We ran TASK on an O vacancy with added NH near the interface of amorphous SiO2 on amorphous InGaZnO4 (model 2) (6.6 Å into the amorphous InGaZnO4 from interface 1) (remark: one site in one model; the glass itself may hold the carrier; the passivant doesn't stay bonded at the defect; the same calculation in HSE06 missed its lab check) and found that its transition level above valence band of amorphous InGaZnO4 (+1/0) is 0.00 eV.